Calculated properties

- wurtzite ZnO(10-10) bearing 11.9 F per nm² after fluorination, surface Zn atom (bonded to 3 F and O, and to Cl of the adsorbate; 1.3 Å below the adsorbate-free surface's top heavy atom) beside reacted TaCl5 (split into Cl4Ta (on F, O and Zn) and Cl (on Zn)), surface coverage 0.75 nm⁻²: r2SCAN ΔSCF on r2SCAN+rVV10 geometries (remark: its lab check passed, but had no case like this; the surface is metastable, as it has a lower form; other products may be lower) core-level Zn 2p3/2 binding-energy shift (relative to the substrate's own line) 0.63 eV, initial-state part of the Zn 2p3/2 shift (relative to the substrate's own line) -0.03 eV, final-state (screening) part of the Zn 2p3/2 shift (relative to the substrate's own line) 0.66 eV
- gaseous RuCpEt, name: (cyclopentadienyl)(ethyl)ruthenium: G0W0@ωB97X-D3(BJ)//ωB97X-D3(BJ) (remark: not checked against measurements) binding energy of occupied level 7 (counted from the highest, with levels of like energy grouped) 12.5 eV, binding energy of occupied level 8 (counted from the highest, with levels of like energy grouped) 12.9 eV, binding energy of occupied level 9 (counted from the highest, with levels of like energy grouped) 13.1 eV, binding energy of occupied level 10 (counted from the highest, with levels of like energy grouped) 13.4 eV, binding energy of occupied level 11 (counted from the highest, with levels of like energy grouped) 14.0 eV, binding energy of occupied level 12 (counted from the highest, with levels of like energy grouped) 14.8 eV
- interstitial C near the SiO2 interfaces with the +c and −c polar faces of 4H-SiC (interface model 3), 0.6 Å into the amorphous SiO2 from interface 2, the C face, (000-1), of 4H-SiC against SiO2, bonded to 1 C + 1 O at charge +2, bonded to 1 C + 1 H + 2 Si at charge -2, Fermi level at the VBM of 4H-SiC, against graphite: hybrid DFT (HSE06) (remark: one site in one model; the defect moves or rebonds away from this site; not checked against measurements) formation energy (charge -2) 8.97 eV
- decomposition of surface-bound CH3CH(CH3)O to surface-bound CH3C(CH3)O and hydrogen adatom on Pt(111): harmonic transition-state theory on rev-vdW-DF2 (remark: this method missed its lab check on barriers) log10 of the forward rate constant in s⁻¹ (200 °C) 12.4, log10 of the forward rate constant in s⁻¹ (300 °C) 12.6, log10 of the forward rate constant in s⁻¹ (400 °C) 12.7, log10 of the backward rate constant in s⁻¹ (300 °C, per site at unit coverages) 5.5
- step SiH4* + F* → SiH3* + HF* on Si-terminated TaSi2(10-12) at a pre-existing F coverage of 15.7 per nm², 1.53 nm² of surface per periodic cell: optB88-vdW//rev-vdW-DF2 (remark: the same calculation in rev-vdW-DF2 missed its lab check on clean surfaces' barriers; the layer has a lower arrangement that the search missed; the surface itself rearranges; the layer rearranges into a lower form than its reference; the search may have missed a lower arrangement of the layer; may include a further rebuilding of the surface; a lower path, on which other bonds change too, may exist; it binds differently on the clean surface) energy of the transition state less that on the clean surface, both relative to the gas 1.01 eV
- gaseous InI3: ωB97X-D3(BJ) dipole moment 0.01 D
- α-phase Ga2O3 (space group R-3c) with 3.12% of the Ga atoms replaced by W (1.3×10²¹ cm⁻³), q = 0 dopants in a periodic supercell, undoped-host r2SCAN lattice parameters, 3 site symmetry, scalar-relativistic: TASK on r2SCAN geometries (remark: not checked against measurements) band velocity relative to the undoped band's (corrected for the array's band folding, conduction band, at the level that one electron per dopant would reach) 0.99, spectral weight kept by the unfolded band (conduction band, at the level that one electron per dopant would reach) 97 %, share of the band on W (conduction band, at the level that one electron per dopant would reach) 0.7 %, share of the band on the replaced atom before doping (conduction band, at the level that one electron per dopant would reach) 1.7 %
- low-density amorphous InGaZnO4 (4.75 g/cm³), O atom (neighbours Ga at 1.87 Å (which has 4 O), In at 2.07 Å (5 O), In at 2.24 Å (6 O); 1.81 Å from the defect) at an O vacancy (charge +2; the missing O was bonded to 2 In and 1 Ga; nearest metals Ga at 2.1 Å, In at 2.3 Å, In at 3.2 Å, In at 3.2 Å and Zn at 4.0 Å): DFT (r2SCAN) (remark: not checked against measurements; a learned potential made the glass; includes a lasting rearrangement of the glass; without the cell's charged background, about 0.2 eV higher per unit of positive charge; with the core hole its sign may differ) initial-state O 1s binding-energy shift (relative to its element's mean in the defect-free film) 0.44 eV, initial-state O 1s binding-energy shift (relative to the same atom without the defect) 0.80 eV
- ordered Hf0.5Zr0.5O2 (Pc), Ta(Hf)-Y(Zr) complex, polar orthorhombic phase, Hf and Zr in alternate (001) planes, charge -1, spin 1/2, about C1 symmetry, nucleus: Ta with 7 O at 1.95 to 2.29 Å, part of the defect and with the most spin: DD-PBE0 on HSE06 geometries (remark: transition-metal guests' couplings missed their lab check; the orbital term is left out, and may be large; the isotropic part lacks core polarization) axial ¹⁸¹Ta hyperfine coupling b (A∥ = a + 2b) -72.8 MHz
- H-Ge(110) surface with each top Ge atom singly terminated, etch step (*Ge)(*GeH)2GeH + Br(g) → (*Ge)(*GeH)2Ge• + HBr(g) (Br• taking H), computational cell spanning 1.36 nm² in the surface plane: HSE06-D3(BJ)//r2SCAN+rVV10 (remark: this method missed its lab check on barriers; a barrierless path may exist; a higher saddle may lie on the way; a lower path may exist; its electronic state is in doubt; other bonds change too; semilocal DFT tends to lower or remove radicals' barriers; the etchant has already bound at the start; the saddle covers only a later part of the step; the saddle may be that of another motion; without the halogen atom's spin-orbit coupling) transition-state energy (relative to the separated reactants) -0.47 eV
- the reaction HCl* + O* → OH* + Cl* on Si-terminated ZrSi2(021) (axes c < a < b): rev-vdW-DF2 (remark: this method missed its lab check) activation barrier from the separately adsorbed reactants 0.01 eV
- Si-terminated bare CoSi2(111) surface (outermost trilayer Si-Co-Si), surface Co atom (bonded to 7 Si, and to Mo of the adsorbate; 0.8 Å below the adsorbate-free surface's top heavy atom) beside intact adsorbed MoOCl4, surface coverage 0.91 nm⁻²: RPBE ΔSCF on r2SCAN+rVV10 geometries (remark: its lab check passed, but had no case like this; partly dissociated, with a bond stretched by over 18%; at best metastable, as a reacted form is lower) core-level Co 2p3/2 binding-energy shift (relative to the substrate's own line) -0.12 eV
- N replacing O near the interface of an amorphous SiO2 layer on amorphous InGaZnO4, a-InGaZnO4 side, 6.5 Å from interface 1, local coordination 1 Ga + 1 In + 1 Zn: hybrid DFT (HSE06) (remark: one site in one model; the glass itself may hold the carrier; includes a wider rearrangement of the stack; not converged with the cell's size; an unsure charge correction; this method missed its lab check) transition level above valence band of amorphous InGaZnO4 (+4/-1) 2.29 eV, transition level below conduction band of amorphous InGaZnO4 (+4/-1) 0.33 eV, transition level above valence band of amorphous SiO2 (+4/-1) 2.65 eV, transition level below conduction band of amorphous SiO2 (+4/-1) 4.83 eV
- zinc blende indium monophosphide (F-43m), point defect Pd(In), total magnetic moment 3 μB for q = 0 and 2 μB for q = -1: DD-r2SCAN (remark: the spin is unsure; such values missed their lab check) vertical emission energy if radiative (electron capture at charge 0) 0.57 eV, vertical photoionization energy (electron release from charge -1) 0.90 eV, vertical emission energy if radiative (hole capture at charge -1) 0.58 eV, vertical photoionization energy (hole release from charge 0) 0.91 eV
- pristine (1-102) facet of α-phase Al2O3, O atom (bonded to H and C, and to Al of the surface) of intact adsorbed acetic acid, surface coverage 0.82 nm⁻²: r2SCAN+rVV10 (remark: at best metastable, as a reacted form is lower) bond length O-H 0.98 Å, bond length O-C 1.55 Å, bond length O-Al (to the surface) 1.89 Å, height above the adsorbate-free surface's top heavy atom 1.4 Å
- hexagonal gallium mononitride, Ca(Ga)-S(N) complex, charge +1, spin 1/2, about Cs symmetry, nucleus: Ca with 4 N at 2.18 to 2.53 Å and 1 S at 2.53 Å, part of the defect, 2.22 Å from the atom with the most spin: r2SCAN on HSE06 geometries quadrupole coupling eQVzz/h of ⁴³Ca 3.23 MHz, net spin on the atom (in its Voronoi cell) 0.036 electrons
- a Si vacancy near the interface of Al2O3 on 4H-SiC(0001), 0.8 Å into the 4H-SiC from interface 1, the Si face, (0001), of 4H-SiC against Al2O3, at a site bonded to 3 C + 1 O: TASK (remark: one site in one model; a metastable level in HSE06; the defect moves or rebonds away from this site; includes a wider rearrangement of the stack; a broken-symmetry spin state; the same calculation in HSE06 missed its lab check) transition level above valence band of 4H-SiC (0/-1) 0.49 eV
- bare Ir(111), ordered monolayer of the carboxylic acid C13H26O2 (R-COOH → RCOO* + ½ H2, R = dodecyl), 5.24 molecules per nm², 1 per cell: optB88-vdW on rev-vdW-DF2 geometries (remark: not checked against measurements; a thicker slab probably binds a little more strongly) reaction energy per molecule (from the uncoated surface and the gas, negative if favourable) -2.10 eV
- wurtzite AlN (P63mc), Si on Al's site next to a vacancy of N, charge +1, spin 1/2, about Cs symmetry, nucleus: Al with 3 N at 1.87 to 1.89 Å, 3.2 Å from the atom with the most spin: PBEsol on HSE06 geometries quadrupole coupling eQVzz/h of ²⁷Al 13.7 MHz, net spin on the atom (in its Voronoi cell) 0.097 electrons
- La2O3 bulk phase (P-3m1), etch reaction 1/2 La2O3(s) + 3 HCl(g) + CO(g) → LaCl3(CO)(g) + 1.5 H2O(g): HSE06-D3(BJ)//r2SCAN+rVV10 (remark: only r2SCAN+rVV10 has a lab check's verdict) overall reaction energy per atom removed 0.11 eV
- rhodium aluminide (Pm-3m), Pt diffusion via vacancies, substitutional on the Rh site, paired with V_Rh: RPBE on r2SCAN geometries (remark: not checked against measurements) solute-vacancy binding energy (positive if they attract) 0.27 eV
- amorphous mixed oxide of indium, gallium and zinc in the atomic proportions 3:1:1, O atom (bonded to 2 In and 2 Ga at 1.85 to 2.28 Å), melt-quench model no. 5, without defects: LAK on r2SCAN geometries (remark: such values missed their lab check; a learned potential made the glass) quadrupole coupling C_Q of ¹⁷O 2.28 MHz
- Zr(C2H5)Cl3* → Zr(C2H4)Cl3* + H* over the clean Al-terminated D023-ZrAl3(110) surface: RPBE//rev-vdW-DF2 (remark: this method puts whole depositions too far uphill) reaction energy (each species adsorbed separately) 0.05 eV
- isolated Ta_ad on Al(111) (biaxial tension, ε = 3%): transition-state theory on r2SCAN+rVV10 (remark: not checked against measurements; the prefactor is assumed, and may be tenfold off) rate per path of hopping in the easiest direction (25 °C) 1.4e+06 s⁻¹, rate per path of hopping in the easiest direction (100 °C) 3.8e+07 s⁻¹, rate per path of hopping in the easiest direction (250 °C) 1.8e+09 s⁻¹, rate per path of hopping in the easiest direction (400 °C) 1.6e+10 s⁻¹
- gallium zinc oxide (amorphous, 1 Ga per 1 Zn), Ga atom (bonded to 5 O; 3.79 Å from the defect) at an O vacancy with one H 4.0 Å away (charge -1; as H on metal; the missing O was bonded to 2 Ga and 2 Zn; the metals nearest to the vacant site are Ga at 1.3 Å, Zn at 1.8 Å, Zn at 2.1 Å, Zn at 3.2 Å and Zn at 3.4 Å): DFT (r2SCAN) (remark: such values missed their lab check; a learned potential made the glass; metals trap two of the electrons) quadrupole coupling C_Q of ⁷¹Ga 21.0 MHz, field-gradient asymmetry η 0.16
- reactant complex (RC) for the abstraction Ti(CH3)Cl3(g) + O(g) → Ti(CH2)Cl3(g) + OH(g), S = 1: PBE0-D3(BJ)//ωB97X-D3(BJ) (remark: not checked against measurements) enthalpy at 298 K relative to the separated reactants -134.1 kJ/mol
- first intermediate in the aqueous cleavage of the Si-O bond of Si(OH)2F-OH by HF with H3PO4, 3 further explicit waters, etchant at 1 mol/L, its parts already together, associative path; at this point: adduct: B3LYP-D4/C-PCM Si-O distance (bond to the leaving group) 1.688 Å
- amorphous mixed oxide of indium, gallium and zinc in the atomic proportions 5:1:3, O atom (bonded to 3 In and 1 Zn; 2.96 Å from the defect) at interstitial H (charge -1; as a hydroxyl; nearest metals Zn at 2.4 Å, Zn at 2.5 Å, In at 2.7 Å, In at 3.0 Å and Zn at 3.1 Å): DFT (r2SCAN) (remark: not checked against measurements; a learned potential made the glass; it may ionize in a larger cell; metals trap two of the electrons, and in HSE06 such forms are almost never as stable as charge +1; without the cell's charged background, about 0.2 eV higher per unit of positive charge; with the core hole its sign may differ) initial-state O 1s binding-energy shift (relative to its element's mean in the defect-free film) -0.14 eV, initial-state O 1s binding-energy shift (relative to the same atom without the defect) -0.13 eV
- otherwise H-terminated Si(110), reaction C2H2(g) → C2H2* (addition to dangling bonds; one C atom bonds to each site) at two top atoms that face each other across a trough (bare Ge and bare Ge), cell cross-section 1.25 nm² parallel to the surface: transition-state theory on r2SCAN+rVV10 (remark: this method missed its lab check on barriers; a lower path may exist) log10 of the rate of crossing the barrier in s⁻¹ (from the gas at 1 Torr, per free site, 400 °C) 4.4, log10 of the rate of crossing the barrier in s⁻¹ (from the gas at 1 Torr, per free site, 600 °C) 4.4, log10 of the rate of crossing the barrier in s⁻¹ (from the gas at 1 Torr, per free site, 800 °C) 4.4, log10 of the rate of crossing the barrier in s⁻¹ (from the gas at 1 Torr, per free site, 1000 °C) 4.5
- gaseous GeHFCl2, name: dichlorofluorogermane: binary-encounter-Bethe (BEB) theory on G0W0 levels//ωB97X-D3(BJ) (remark: this method missed its lab check) peak total electron-impact ionization cross section 10.6 Å²
- activated complex through which ReCl5 and SiH2Cl2 exchange ligands in the gas phase to form ReHCl4 and SiHCl3, triplet pathway: ωB97X-D3(BJ) Si-Cl distance (forming bond) 2.27 Å, Si-Cl Mayer bond order (forming bond) 0.75
- α-quartz silicon(IV) oxide (P3221), point defect S(O), charge +1, C1 symmetry, atom: the defect's S, with 2 Si as neighbours: PBEsol at r2SCAN's lattice single-atom (Einstein) wavenumber (stiffest axis, with all other atoms held) 389 cm-1